Ta₂NbWIr [Fmm2] by r2SCAN+rVV10+SOC (remark: doubtful: it includes the strain energy of another functional's geometry) -> ΔH_mix relative to Ta₂W₂Ir (I4/mmm) and Ta₂Nb₂Ir (I4/mmm) -23.82 meV per atom